* Ca2MgC3N6 (space group C2/m): DFT-LDA calculated E_gap 3.53 eV
* zinc-blende BN, (110)-plane biaxial strain: +1%: GW (G0W0 from PBE) calculated E_gap 5.93 eV [observed: unstrained BN (cubic, F-43m): band gap 6.0 eV]